Simulation summary

According to optB88-vdW, a Ga2Ta3(100) slab in P4/mbm (6.8 Å film) has a D(E) averaged from about 0.2 eV below to about 0.2 eV above EF of 0.758 states/eV per atom. According to rSCAN, a (110)-oriented surface of elemental tantalum (Ta) in Im-3m (13.9 Å film) has a D(E) averaged from about 0.2 eV below to about 0.2 eV above EF of 1.174 states/eV per atom. At the GGA-PBE level, a WC-type tantalum(IV) carbide(11-20) slab (9.1 Å film) shows a D(E) averaged from about 0.2 eV below to about 0.2 eV above EF of 0.543 states/eV per atom. At the r²SCAN level, the (100) surface of SiC in Ama2 (5.7 Å film) shows a D(E) averaged from about 0.2 eV below to about 0.2 eV above EF of 0.305 states/eV per atom. According to r²SCAN, an AgCuIn6(110) slab in C2/m (11.7 Å film) has a D(E) averaged from about 0.2 eV below to about 0.2 eV above EF of 0.390 states/eV per atom. According to GGA-PBE, a PtSiV(110) slab in F-43m (6.2 Å film) (remark: doubtful) has a D(E) averaged from about 0.2 eV below to about 0.2 eV above EF of 0.836 states/eV per atom, a spin polarisation in the vicinity of the Fermi level of 2.63 % and a largest local spin magnetic moment μ_spin of 1.469 μ_B. According to r²SCAN, Ta2TiC3 in Immm has a D(E) averaged from about 0.2 eV below to about 0.2 eV above EF of 0.294 states/eV per atom. At the GGA-PBEsol level, a (100)-cut slab of manganese monophosphide (MnP) (about 8 Å thick, with B for the outermost P) shows a D(E) averaged from about 0.2 eV below to about 0.2 eV above EF of 0.724 states/eV per atom, a spin polarisation in the vicinity of the Fermi level of -22.25 % and a largest local spin magnetic moment μ_spin of 2.022 μ_B. According to revPBE, a layered LiMoO2(11-20) slab in R-3m (8.3 Å film) has a D(E) averaged from about 0.2 eV below to about 0.2 eV above EF of 0.311 states/eV per atom. According to GGA-PBEsol, a (100)-oriented surface of titanium(II) selenide (TiSe) in Pnma (6.4 Å film) has a D(E) averaged from about 0.2 eV below to about 0.2 eV above EF of 0.905 states/eV per atom. According to LDA, a nanosheet of HfSe3TeZr in Pm (2 layers) (remark: doubtful) has a D(E) averaged from about 0.2 eV below to about 0.2 eV above EF of 0.144 states/eV per atom. According to AM05, a B1 cadmium(II) selenide(001) slab (8.5 Å film) has a D(E) averaged from about 0.2 eV below to about 0.2 eV above EF of 0.171 states/eV per atom. According to GGA-PBEsol, CrMoSi2 in P2_1 has a D(E) averaged from about 0.2 eV below to about 0.2 eV above EF of 0.889 states/eV per atom. At the WC level, the (110) surface of Ni3Cu2Al5 in P4/mmm (6.2 Å film) shows a D(E) averaged from about 0.2 eV below to about 0.2 eV above EF of 0.474 states/eV per atom. According to RPBE, a C2ScTa(11-20) slab in R-3m (4.8 Å film) has a D(E) averaged from about 0.2 eV below to about 0.2 eV above EF of 0.476 states/eV per atom. At the GGA-PBEsol level, a NbSi8TaW2(010) slab in Cmm2 (4.0 Å film) shows a D(E) averaged from about 0.2 eV below to about 0.2 eV above EF of 0.915 states/eV per atom.